HSE06 run on Sc-Zn-Ga compound ScZnGa₅ (P4/mmm) finished: atomic volume = 18 A^3/atom
PBEsol run on NiCu5Sn2 (Amm2), on the lattice of AgCu5Sn2 finished: electron-phonon coupling constant λ = 0.472, electron mean free path λ (300 K) = 6.558 nm
HISS run on NiAs-type scandium monotelluride, uniaxially strained by +2% along [1-100], zero transverse strain (remark: doubtful) finished: average Fermi velocity = 4.989 10⁵ m/s
HSEsol run on SnPbSi2O8 (Cmmm) finished: calculated band gap = 2.7 eV